Calculated properties

SrCdAsCl (Pmm2, No. 25) by TASK -> calculated VBM–CBM gap 0.0 eV
LiPdAl2 (Fm-3m, No. 225) by DFT-PBEsol -> calculated VBM–CBM gap 0.0 eV
LiBiWO6 (Imma, No. 74) by HSE06@PBE -> calculated VBM–CBM gap 2.8 eV
ordered SnPtS3.5Se0.5 (Cm, No. 8) by HSE06@PBE -> calculated VBM–CBM gap 1.6 eV